The initial uptake of tricarbonyl(2,3-dimethylbutadiene)ruthenium with no inhibitor on amorphous WO3 with 4.1 OH per nm² (a model of tungsten's native oxide) versus methylated amorphous SiO2 (a model of SiOCH), with 2.8 Si-CH3 and 1.4 OH per nm² (precursor at 10 Pa) was studied in transition-state theory on optB88-vdW//r2SCAN+rVV10 (no better than guessing on published processes) (remark: r2SCAN+rVV10 missed its lab check on sticking probabilities; first steps on ideal surfaces, not a film's selectivity; one patch of a glass that a learned potential made; the limits are for a further step that takes 1 s or no time; the slab may have a lower form; this approach missed its lab check on selectivity; uptake on SiOCH may be too low; uptake on oxidised W may be too low), where its lower bound on log₁₀(r_W,ox/r_SiOCH) for oxidized W at 150 °C equals 1.9, its lower bound on log₁₀(r_W,ox/r_SiOCH) for oxidized W at 250 °C equals -1.0, its lower bound on log₁₀(r_W,ox/r_SiOCH) for oxidized W at 350 °C equals -0.7, its upper limit of log10 of the uptake rate on oxidised W over that on SiOCH at 150 °C equals 6.7, its upper limit of log10 of the uptake rate on oxidised W over that on SiOCH at 250 °C equals 7.4 and its upper limit of log10 of the uptake rate on oxidised W over that on SiOCH at 350 °C equals 7.4.